Computed values

With hybrid DFT (HSE06), we obtain for BaNiGa2 (space group R-3m) a density of states within about 0.2 eV of the Fermi level of 0.615 states/eV per atom and a mean Fermi velocity of 5.176 10⁵ m/s.
With r2SCAN+SOC, we obtain for Pt8Pd (space group I4/mmm, tetragonal) (remark: doubtful: it includes the strain energy of another functional's geometry) a formation energy of -0.01 eV/atom.
With DFT (PBEsol), we obtain for Ag5Te2Se (space group C2/c) a computed band gap of 0.00 eV.
Calculations on a neutral Cd vacancy (site 2 of 3) in Cd3Hg3S5Se (space group P1) (36-atom cell) with DFT (r2SCAN) yield a mean outward shift of the defect site's first shell of neighbours of -0.217 Å and a largest shift of a host atom of 0.303 Å.
With hybrid DFT (HSE06), we obtain for a neutral tungsten vacancy (V_W) in WMo5N3 (space group P3m1, trigonal) (36-atom cell) a density of states within about 0.4 eV of the Fermi level of 0.405 states/eV per atom.
Calculations on Hf3Ga3AlTl5 (space group F222, orthorhombic) with DFT (r2SCAN) yield a density of 12.01 g/cm³, a mean distance to the nearest neighbour of 2.836 Å, a lattice constant a of 5.801 Å, a lattice constant b of 9.810 Å, a lattice constant c of 17.43 Å and a mean distance from Al to its 12 nearest neighbours of 3.059 Å.
With mBEEF, we obtain for tin incorporated on the antimony sublattice (Sn_Sb) in Ba3Sb2P (space group P-62m, hexagonal) (25% Sn) a net spin moment of the cell of 1 μB and a largest spin moment on one atom of 0.242 μB.
With DFT (r2SCAN), we obtain for CsPSSe2 (space group Immm, orthorhombic) a formation energy of -0.74 eV/atom.